Computed values

compound  symmetry  system  functional  result
MgGeSbAsO₈  Cm  -  vdW-DF2  electron effective mass 0.31 m_e
MgCu₅  P6̄2m  -  PBEsol  volume 12 Å³/atom
RuIr₃  Fmmm  -  HISS  density of states within about 0.4 eV of the Fermi level 0.631 states/eV per atom
CsCl-type NiMn  -  +1.6% uniaxial strain along [110], other dimensions held  HSEsol  density of states within about 0.2 eV of the Fermi level 0.130 states/eV per atom; spin polarisation near the Fermi level 100 %; largest spin moment on one atom 4.042 μB; energy relative to the unstrained cell 2.511 meV/atom; uniaxial stress, positive in tension 4.282 GPa